{"formula": "GaAlCs2C4O12", "sg": "P-1", "case": "uniaxial strain ε = +2% along [100]", "xc": "r2SCAN meta-GGA", "absorption edge at α = 10 μm⁻¹ [eV]": 5.880, "reflectivity at 589 nm [%]": 6.388, "589 nm refractive index": 1.677, "extinction coefficient κ (λ = 589 nm)": 0.000, "193 nm refractive index": 1.990, "extinction coefficient κ (λ = 193 nm)": 0.287}
{"formula": "NiBaCl6", "sg": "R-3m", "xc": "M06-SX", "absorption edge at α = 10 μm⁻¹ [eV]": 2.129, "reflectivity at 589 nm [%]": 31.29, "589 nm refractive index": 3.497, "extinction coefficient κ (λ = 589 nm)": 0.368, "193 nm refractive index": 1.111, "extinction coefficient κ (λ = 193 nm)": 0.353}
{"formula": "ordered In0.5Al0.5Cl3", "sg": "C2", "case": "uniaxial strain ε = +0.5% along [100]", "xc": "EV93", "absorption edge at α = 10 μm⁻¹ [eV]": 4.658, "reflectivity at 589 nm [%]": 9.026, "589 nm refractive index": 1.859, "extinction coefficient κ (λ = 589 nm)": 0.000, "193 nm refractive index": 2.270, "extinction coefficient κ (λ = 193 nm)": 0.270}
{"formula": "SnHf2S4Se2", "sg": "P3m1", "case": "(0001) in-plane biaxial strain of +1.5%, no out-of-plane cell relaxation", "xc": "r2SCAN+D3(BJ)", "absorption edge at α = 10 μm⁻¹ [eV]": 2.200, "reflectivity at 589 nm [%]": 32.54, "589 nm refractive index": 3.626, "extinction coefficient κ (λ = 589 nm)": 0.317, "193 nm refractive index": 2.443, "extinction coefficient κ (λ = 193 nm)": 1.863}
{"formula": "HfS2", "sg": "P-6m2", "experiment": "HfS2 (P-3m1): refractive index = 2.49", "xc": "DFT-LDA", "absorption edge at α = 10 μm⁻¹ [eV]": 1.406, "reflectivity at 589 nm [%]": 23.00, "193 nm refractive index": 2.415, "extinction coefficient κ (λ = 193 nm)": 1.860}
{"formula": "Na2Se5", "sg": "C2/m", "xc": "r2SCAN meta-GGA", "absorption edge at α = 10 μm⁻¹ [eV]": 1.528, "reflectivity at 589 nm [%]": 44.31, "589 nm refractive index": 4.223, "extinction coefficient κ (λ = 589 nm)": 1.748, "193 nm refractive index": 1.637, "extinction coefficient κ (λ = 193 nm)": 1.129}
{"formula": "BiInSb2S3Te3", "sg": "Pm", "xc": "r2SCAN+D3(BJ)", "remark": "doubtful", "absorption edge at α = 10 μm⁻¹ [eV]": 1.271}
{"formula": "BeCd3Se2Te2", "sg": "Pmm2", "xc": "revM11", "absorption edge at α = 10 μm⁻¹ [eV]": 6.353, "reflectivity at 589 nm [%]": 12.02, "589 nm refractive index": 2.062, "extinction coefficient κ (λ = 589 nm)": 0.000, "193 nm refractive index": 2.647, "extinction coefficient κ (λ = 193 nm)": 0.162}
{"formula": "β-HgS", "sg": "F-43m", "experiment": "refractive index = 3.37 (at 589 nm, cation coordination 4, mean if anisotropic)", "xc": "HLE16", "absorption edge at α = 10 μm⁻¹ [eV]": 2.035, "reflectivity at 589 nm [%]": 22.71, "589 nm refractive index": 2.717, "extinction coefficient κ (λ = 589 nm)": 0.496, "193 nm refractive index": 1.498, "extinction coefficient κ (λ = 193 nm)": 0.038}
{"formula": "Nb2CdO6", "sg": "C2/m", "case": "biaxially strained by -2.4% in the (001) plane", "xc": "HSE06 hybrid DFT", "absorption edge at α = 10 μm⁻¹ [eV]": 5.557, "reflectivity at 589 nm [%]": 12.84, "589 nm refractive index": 2.117, "extinction coefficient κ (λ = 589 nm)": 0.000, "193 nm refractive index": 2.970, "extinction coefficient κ (λ = 193 nm)": 1.161}
{"formula": "CdBa2Se2F2", "sg": "P-4m2", "case": "under +1.2% shear between [100] and [001]", "xc": "DFT (PBEsol)", "absorption edge at α = 10 μm⁻¹ [eV]": 3.080, "reflectivity at 589 nm [%]": 20.63, "589 nm refractive index": 2.660, "extinction coefficient κ (λ = 589 nm)": 0.096, "193 nm refractive index": 1.603, "extinction coefficient κ (λ = 193 nm)": 1.645}
{"formula": "Ga7P2As3Sb2", "sg": "Cm", "case": "under an applied pressure of 1 GPa", "xc": "HSE06 hybrid DFT", "absorption edge at α = 10 μm⁻¹ [eV]": 2.467, "reflectivity at 589 nm [%]": 34.41, "589 nm refractive index": 3.825, "extinction coefficient κ (λ = 589 nm)": 0.221, "193 nm refractive index": 1.504, "extinction coefficient κ (λ = 193 nm)": 2.870}